a-SiO$_{2}$ with an OH site density of 4.1 sites/nm², MoO2Cl2 adsorbed on a full inhibitor layer of butyltrihydroxysilane (bound by Si(nBu)(OH)3 + H* → SiC4H11O2* + H2O; 2.8 per nm²), less one molecule per cell,, simulation cell cross-section 1.45 nm²; optB88-vdW//r²SCAN+rVV10 (remark: not checked against measurements; one patch of a glass that a learned potential made; the slab has a lower form); molecular E$_{ads}$, negative for exothermic adsorption: -1.04 eV
bare Ru(0001), MoO2Br2 adsorbed, 1.01 nm² cell; RPBE//r²SCAN+rVV10 (remark: not checked against measurements; the adsorbed molecule has a nearly broken bond); molecular E$_{ads}$, negative for exothermic adsorption: -1.62 eV
bare W(110), hexanethiol adsorbed, 1.13 nm² cell; RPBE//r²SCAN+rVV10 (remark: not checked against measurements); molecular E$_{ads}$, negative for exothermic adsorption: -0.66 eV
a-Al$_{2}$O$_{3}$ with an OH site density of 7.2 sites/nm², acetone adsorbed, simulation cell cross-section 1.11 nm²; optB88-vdW//r²SCAN+rVV10 (remark: not checked against measurements; includes a surface proton's move; one patch of a glass that a learned potential made; the slab has a lower form); molecular E$_{ads}$, negative for exothermic adsorption: -1.15 eV
amorphous Si$_{3}$N$_{4}$ with 4.3×10¹⁴ cm⁻² NH$_{2}$ and 4.3×10¹⁴ cm⁻² NH, bis(ethylcyclopentadienyl)ruthenium adsorbed on a full inhibitor layer of butyltrihydroxysilane (bound by Si(nBu)(OH)3 + NH2* → SiC4H11O3* + NH3; 3.4 per nm²), simulation cell cross-section 1.16 nm²; ωB97M-V//r²SCAN+rVV10 (remark: not checked against measurements; one patch of a glass that a learned potential made; the slab has a lower form); molecular E$_{ads}$, negative for exothermic adsorption: -1.13 eV
a-HfO$_{2}$ with an OH site density of 6.7 sites/nm², tetrakis(dimethylamido)hafnium adsorbed on a full inhibitor layer of pyrrole (bound by pyrrole + OH* → C4H4N* + H2O; 3.3 per nm²), simulation cell cross-section 1.19 nm²; r²SCAN+rVV10 (remark: not checked against measurements; one patch of a glass that a learned potential made); molecular E$_{ads}$, negative for exothermic adsorption: -0.98 eV